Simulation summary

Crystal & Symmetry & System & Theory & Remark & Result \\
\hline
hexagonal La$_{2}$O$_{3}$ & - & oxygen self-interstitial complexed with an yttrium dopant on a lanthanum site, charge +2, on the O site with 4 La at 2.37 to 2.45 Å, atom: Y with 6 O at 2.20 to 2.33 Å, part of the defect & PBEsol ΔSCF on r2SCAN geometries & such values missed their lab check, which had only other elements & Y 3d BE shift referenced to the yttrium-on-lanthanum defect with charge 0 -0.07 eV \\
cubic Y$_{2}$O$_{3}$ & Ia-3 & oxygen self-interstitial complexed with a germanium dopant on an yttrium site, charge +1, on the Y site with 6 O at 2.25 to 2.33 Å, atom: Y with 7 O at 2.18 to 2.69 Å, 2.7 Å from the defect & HSE06 ΔSCF on r2SCAN geometries & such values missed their lab check, which had only other elements & ΔE$_{B}$(Y 3d) relative to the same site in the perfect lattice 0.29 eV; Y 3d XPS chemical shift vs. the mean of all yttrium sites in the defect-free crystal 0.27 eV \\
monoclinic HfO$_{2}$ & - & copper interstitial complexed with an yttrium dopant on a hafnium site, charge -2, atom: Y with 7 O at 2.15 to 2.36 Å, part of the defect & PBEsol ΔSCF on r2SCAN geometries & such values missed their lab check, which had only other elements & Y 3d BE shift referenced to the yttrium-on-hafnium defect with charge -1 -0.12 eV \\